Q: What does r²SCAN+rVV10 on rev-vdW-DF2 geometries give for an ordered monolayer of the carboxylic acid C13H10O2 (R-COOH → RCOO* + ½ H2, R = biphenyl-4-yl) on adsorbate-free Ag(111) surface (remark: this kind of calculation missed its lab check)?
A: The optimal packing density among 3.47, 3.97 and 4.63 (lowest energy per molecule) is 4.63 molecules/nm².

Q: What does r²SCAN+rVV10 give for the band of the Hf-O stretch of OH bonded to Al and Hf (one mode per cell) at the reacting site after the step O-H* + AlEt3 → O-AlEt2* + C2H6 on hydroxylated (-111) surface of monoclinic HfO$_{2}$ with 2.3 terminal OH/nm² and 2.3 bridging OH/nm² (1.3 nm² cell) (remark: the product may have lower forms)?
A: The average length of the bonds undergoing the stretching vibration is 2.153 Å, the interatomic force constant along the bond axis, from the Cartesian Hessian is 6.3 eV/Å² and the share of the assigned vibration in the band is 60 %.

Q: What does RPBE + harmonic transition-state theory on rescaled rev-vdW-DF2 geometries and vibrations give for inward B diffusion at Al-terminated θ-CuAl$_{2}$(001) (1.4 B atoms/nm², from its most stable site up to 2.15 Å deep to that 2.15 to 5 Å deep) (remark: not checked against measurements)?
A: The log₁₀ rate constant (s⁻¹) at 200 °C is 9.6, the log₁₀ rate constant (s⁻¹) at 300 °C is 10.2 and the log₁₀ rate constant (s⁻¹) at 400 °C is 10.6.

Task: estimate the PBEsol ΔSCF on HSE06 geometries result for a Hf atom (bonded to 5 O at 1.93 to 2.19 Å and 1 H at 2.32 Å; bonded to the added H; 1.4 Å into the amorphous HfO2 from the interface) at an O vacancy with added H (charge +1; at the interface) in a stack of amorphous SiO$_{2}$ capped with amorphous HfO$_{2}$ (remark: atoms' shifts narrowly missed their lab check; one small model of the interface; the frozen core made Hf's shifts 21% too large in test molecules).
Answer: Hf 4f core-level shift relative to the same atom in the defect-free structure 0.42 eV, initial-state term of ΔE$_{B}$(Hf 4f) relative to the same atom in the defect-free model 0.45 eV and final-state term of ΔE$_{B}$(Hf 4f) relative to the same atom in the defect-free model -0.03 eV

Task: estimate the r²SCAN+rVV10 result for the etch step (*Ge)2(*GeH)Ge(NH2) + HCl(g) → (*Ge)2GeCl(NH2) + *GeH2 (HCl breaking the Ge-Ge dimer bond) on Ge(100)-(2×1), with one H on each dimer atom (1.28 nm² cell) (remark: a proton is already shared or passed in the adsorbed state).
Answer: ΔE$_{ZPE}$, adsorbed reactant to TS -0.21 eV and ZPE correction to E$_{ads}$ (before reaction) 0.18 eV

Task: estimate the harmonic transition-state theory on rev-vdW-DF2 result for the reaction Si3H8* → SiH3SiH2SiH2* + H* on Si-terminated MnP-type RhSi(011) (axes b < a < c) precovered with 4.4 CH2CHCH2 per nm² (1.58 nm² cell) (remark: this method missed its lab check on clean surfaces' barriers; a bond is so stretched that an adsorbate may be little more than its pieces; the layer rearranges into a higher form than its reference, and a lower one may exist).
Answer: log10 of the reverse reaction rate per site in s⁻¹ at unit coverages and 300 °C -11.2

Task: estimate the rev-vdW-DF2 result for an ordered monolayer of the alcohol C10H5F17O (R-OH → RO* + H*, R = 1H,1H,2H,2H-perfluorodecyl, H* on a surface anion) on bare MgO(100) (3.25 molecules per nm², 2 per cell) (remark: this kind of calculation missed its lab check; protons moved, so the layer isn't quite the equation's product).
Answer: molecular layer thickness, taken as the vertical distance from the uncoated surface's top atom to the layer's top atom, H not counted 13.5 Å

Q: What does HSE06 hybrid DFT give for a Ga vacancy with added 2 H near the interface of Al$_{2}$O$_{3}$ on GaN(0001) (3.4 Å into the GaN from interface 1, the Ga face, (0001), of GaN against Al2O3) (remark: one site in one model; the defect moves or rebonds away from this site; includes a wider rearrangement of the stack; an unsure charge correction; not checked against measurements)?
A: The energy released on binding 2 free H atoms, E$_{F}$ = E$_{VBM}$ of GaN is 8.07 eV.

Q: What does rev-vdW-DF2 give for the reaction MoCp2Cl2* → MoCp2Cl* + Cl* on Mo(110) precovered with 9.1 NH per nm² (1.75 nm² cell) (remark: this method missed its lab check on clean surfaces' barriers; the layer rearranges into a higher form than its reference, and a lower one may exist; an adsorbed state may be short-lived; the layer has a lower arrangement that the search missed)?
A: The energy barrier for the surface reaction from the adsorbed initial state is 0.07 eV.

Task: estimate the HSE06 ΔSCF on r²SCAN+rVV10 geometries result for a surface Al atom (bonded to 3 N, and to C of the adsorbate; 0.1 Å above the adsorbate-free surface's top heavy atom) beside reacted AlMe2(OiPr) (split into C4H10AlO (on Al and N) and CH3 (on Al)) on bare AlN (10-10) substrate (coverage 0.59 per nm²) (remark: its lab check passed, but had no case like this; its calibration, in a metal, may not carry over; other products may be lower).
Answer: BE(Al 2p3/2) relative to E$_{vac}$ of the surface prior to adsorption (single-line experimental calibration) 77.35 eV

Task: estimate the HISS result for an extra germanium atom in an interstitial position near the boundary between HfO$_{2}$/SiO$_{2}$ and the (001) face of Si$_{0.75}$Ge$_{0.25}$ strained to match silicon (7.0 Å into the Si0.75Ge0.25 from interface 4, the lower (001) face of Si0.75Ge0.25 against SiO2, bonded to 2 Ge + 4 Si at charge +2, bonded to 3 Si at charge -2) (remark: one site in one model; the same calculation in HSE06 missed its lab check).
Answer: +2/0 trap level above the Si$_{0.75}$Ge$_{0.25}$ valence band edge 0.43 eV and 0/-1 trap level above the Si$_{0.75}$Ge$_{0.25}$ valence band edge 1.17 eV

Q: What does LAK on r²SCAN geometries give for an O atom (bonded to 4 Zn; 2.80 Å from the defect) at an O vacancy holding one H (charge +1; as H on metal; the missing O was bonded to 1 In and 3 Zn; nearest metals Zn at 1.7 Å, Zn at 2.2 Å, In at 2.2 Å, Zn at 2.5 Å and Zn at 3.2 Å) in a-In-Zn-O (cation ratio In:Zn = 1:3) (remark: such values missed their lab check; a learned potential made the glass)?
A: The ¹⁷O QCC (C_Q) is -2.89 MHz.